Computed values

Task: estimate the HSE06 result for NiAs-type AlAs (ε_[0001] = +2%, uniaxial).
Answer: DOS within ~0.2 eV of E$_{F}$ 0.172 states/eV per atom, average band velocity magnitude at E$_{F}$ 6.636 10⁵ m/s and σ (uniaxial, tension positive) 2.735 GPa

Task: estimate the r2SCAN+SOC result for Fr$_{2}$BaPbF$_{6}$ in R3.
Answer: enthalpy of mixing ΔH$_{mix}$ from the R3c end members FrPbF$_{3}$ and FrBaF$_{3}$ 5.946 meV/atom